With LAK on r²SCAN geometries, we obtain for an O atom (bonded to 4 In; 3.92 Å from the defect) at an O vacancy with one H 3.7 Å away (charge -1; as H on metal; the missing O was bonded to 4 In; the metals nearest to the vacant site are Ga at 1.7 Å, In at 1.7 Å, In at 1.8 Å, In at 3.2 Å and Zn at 3.6 Å) in amorphous phase of In-Ga-Zn-O with 4:1:1 cation stoichiometry (remark: such values missed their lab check; a learned potential made the glass; it may ionize in a larger cell; metals trap two of the electrons, and in HSE06 such forms are almost never as stable as charge +1) an oxygen-17 quadrupolar coupling C_Q of -2.34 MHz.